Simulation summary

Q: What does r2SCAN on r2SCAN+rVV10 geometries give for a surface Hf atom (bonded to 5 F and 2 O, and to O of the adsorbate; 1.2 Å below the adsorbate-free surface's top heavy atom) beside adsorbed atomic O on monoclinic HfO2 (-111) surface after fluorination (18.3 × 10¹⁴ F atoms/cm²) (coverage = 0.76/nm2) (remark: the surface is metastable, as it has a lower form; a bond of the surface opens)?
A: The Bader atomic charge q(Hf) in the electronic ground state is 2.77 e and the Bader charge on Hf in the core-hole state, including the charge of the hole is 2.98 e.